Simulation summary

Calculations on InGa2Al3N6 [Cm] with DFT-PBE yield a minimum first-shell distance around Ga of 1.938 Å and a longest center-to-vertex distance in the Ga coordination polyhedron of 2.045 Å.
Calculations on ordered InAs0.25Sb0.75 [Cm] (on the lattice of In4PSb3) with DFT-PBEsol yield an average nearest-neighbor distance of 2.707 Å and an average of the 4 shortest interatomic distances from the As site of 2.653 Å.
With r2SCAN+D3(BJ), we obtain for TaWS2Se2 [P3m1] (+1.2% biaxial strain in the (0001) plane) a cell parameter a of 3.350 Å, a c-axis length of 12.57 Å, a ρ of 7.975 g/cc, an average nearest-neighbor distance of 2.488 Å, a minimum first-shell distance around W of 2.437 Å and a longest center-to-vertex distance in the W coordination polyhedron of 2.549 Å.
Calculations on ordered Si0.5Ge0.5 [Cm] with Tersoff (force field) yield an average volume per atom of 21 Å3/atom.